rev-vdW-DF2 predicts that the N adatom on Cu(110) (nitrogen in the energetically favored site, area density 1.8 nm⁻²) has a vertical offset of N above the highest atoms of the clean substrate of 0.54 Å, a d_min(N–Cu) of 1.97 Å and a Bader net atomic charge Q(N) of -1.04 e.